DFT results

[DD-PBE0 on HSE06 geometries] zinc-blende Si₀.₅Ge₀.₅, Hg on the Si site, an ordered alloy, charge -1, spin 1/2, about Cs symmetry, nucleus: Hg with 4 Ge at 2.50 to 2.63 Å, part of the defect, 2.63 Å from the atom with the most spin (remark: sensitive to the k-mesh; the isotropic part lacks core polarization): isotropic ¹⁹⁹Hg hyperfine coupling a = -208 MHz, anisotropic ¹⁹⁹Hg hyperfine constant b (A∥ = a + 2b) = 119 MHz